C8H32N4O16P4 (I-4) (at 2 GPa) was studied in HSE06+D3(BJ), where its volume equals 8 Å³ per atom.

Sr2CrNbO6 (Fm-3m) (spins alternating (001) planes) was studied in hybrid DFT (HSE06), where its largest spin moment on one atom equals 2.784 μB.

Within PET-OMat-S (machine-learned potential), Nb5MnPt4 (P4/mmm) is found to have a shear modulus (Hill average) of 50.23 GPa, a Young's modulus (Hill average) of 139.7 GPa, an elastic constant C11 of 369.7 GPa, an elastic constant C12 of 100.2 GPa, an elastic constant C13 of 161.2 GPa and an elastic constant C33 of 335.4 GPa.

MnFe2Pd2Ni7 (Pmm2) was studied in rMS-RPBEl (remark: doubtful: it includes the strain energy of another functional's geometry), where its formation energy equals -0.1 eV per atom.

MgCd7SeTe7 (Pmm2) was studied in BLYP, where its calculated smallest direct gap equals 0.759 eV.

Within DFT (r2SCAN), ScNbO4 (C2/c) is found to have a mean electron effective mass of 1.52 electron masses.

Within DD-RSH-CAM, MgGa2SnN4 (Pmm2) is found to have a calculated smallest direct gap of 1.878 eV.

Nb5Ru (P4/mmm) was studied in r²SCAN+rVV10 (remark: doubtful: it includes the strain energy of another functional's geometry), where its formation energy equals -0.1 eV per atom.

Within hybrid DFT (HSE06), ScFe2CoC (P4/mmm) is found to have a density of states within about 0.2 eV of the Fermi level of 0.295 states/eV per atom, a spin polarisation near the Fermi level of -69.08 % and a largest spin moment on one atom of 2.804 μB.

Within PET-OMat-S (machine-learned potential), TaMnGaC (P-6m2) is found to have a lowest optical phonon at the zone centre (negative if imaginary) of 67.67 cm⁻¹.

Within DFT (PBEsol), MgP2O6 (C2/m) (remark: doubtful) is found to have a hole mass (harmonic mean over directions) of 1.900 m_e.

MnNi2Al3 (P4/mmm) was studied in SevenNet-l3i5 (machine-learned potential) (remark: not the ground state), where its shear modulus (Hill average) equals 62.64 GPa, its Young's modulus (Hill average) equals 167.7 GPa, its elastic constant C11 equals 242.9 GPa, its elastic constant C12 equals 145.3 GPa, its elastic constant C13 equals 150.8 GPa and its elastic constant C33 equals 191.5 GPa.